Calculated properties

the reaction CHCHCHC* + O* → CCHCHC* + OH* on Ru(0001) | rev-vdW-DF2 | C-H distance in the transition state (breaking bond): 1.57 Å | H-O distance in the transition state (forming bond): 1.31 Å | magnitude of the transition state's imaginary frequency (rigid slab): 1600 cm-1 | net Bader charge on the adsorbate in the transition state: -1.62 e | zero-point correction to the forward barrier: -0.13 eV